First-principles data

WN in Pm-3m, B trapped at a vacancy of W, B next to 3 N | r²SCAN+rVV10 on rescaled r²SCAN geometries (remark: not checked against measurements) | Eb of interstitial B to the vacancy (no ZPE, Eb > 0 for attraction): 0.91 eV | Eb(B–vacancy) for interstitial B (positive = bound, incl. r²SCAN ZPE): 0.90 eV
CHf in Fm-3m, #225, B trapped at a vacancy of Hf, B coordinated to 4 C, host C in off-lattice positions | r²SCAN+rVV10 on rescaled r²SCAN geometries (remark: not checked against measurements; the lone vacancy reconstructs, with host C displaced off the lattice sites) | Eb of interstitial B to the vacancy (no ZPE, Eb > 0 for attraction): 5.14 eV | Eb(B–vacancy) for interstitial B (positive = bound, incl. r²SCAN ZPE): 5.18 eV